DFT results

rev-vdW-DF2 predicts that AlClF on Al/Ru-terminated RuAl(110) has a closest Al(ads)–Ru(surf) contact of 2.39 Å, a nearest-neighbor distance from adsorbate Al to surface Al of 3.07 Å, a closest Cl(ads)–Ru(surf) contact of 2.54 Å, an intra-adsorbate Al–Cl bond length of 2.24 Å and an intra-adsorbate Al–F bond length of 1.67 Å.